Calculated properties

With DFT (PBEsol), we obtain for Sc4Ga3AlN8 (space group Cm) (remark: doubtful) an electron effective mass m* of 0.36 m_0.
Calculations on monoclinic PbSnGe<sub>2</sub>Se<sub>3</sub>S (space group Cm) with optB86b-vdW yield an electron effective mass m* of 0.34 m_0.
With DFT (PBEsol), we obtain for orthorhombic ordered Cs<sub>0.5</sub>Rb<sub>0.5</sub>O (space group Imm2) an electron effective mass m* of 0.59 m_0.
With SCAN, we obtain for monoclinic ordered ZnSi<sub>0.5</sub>Ge<sub>0.5</sub>N<sub>2</sub> (space group Pc) an electron effective mass m* of 0.26 m_0.